DFT results

Mn(SO₄)₂·2H₂O (P-1) | r²SCAN+U+rVV10 | Curie-Weiss temperature θ_CW: 8.3 K